DFT results

1. interstitial C at the metastable form of the coincidence interface of C54 TiSi2(001) with N-terminated TiN(111), most stable interstitial site, one solute atom per 1.38 nm², matched at 7:19 surface cells, rotated by 4.2°, TiN strained by -3.1% and -3.6%, with a the shortest axis and c the longest: r2SCAN (remark: not checked against measurements; an idealized interface, with no sites tried inside the TiN; the clean interface may be only metastable) E_seg relative to a bulk TiSi2 interstitial site (negative = bound) -2.23 eV
2. interstitial H at the metastable form of the coincidence interface of C54 TiSi2(001) with N-terminated wurtzite AlN(000-1), one solute atom per 0.79 nm², matched at 4:9 surface cells, rotated by 0.1°, AlN strained by 2.5% and 1.9%, with a the shortest axis and c the longest: PBEsol (remark: not checked against measurements; an idealized interface, with no sites tried inside the AlN; the clean interface may be only metastable) interstitial segregation energy from bulk TiSi2 at the lowest-energy segregation site (negative if exothermic) -0.79 eV